Simulation summary

Task: estimate the r2SCAN result for the (110) surface plane of NiMoTiHf (No. 99) (slab thickness = 6.7 Å).
Answer: specific surface energy 2.22 J/m2

Task: estimate the HSE06 result for the (100) surface of WPd3 (Pmmn) (6.8 Å film).
Answer: theoretical VBM–CBM gap 0.00 eV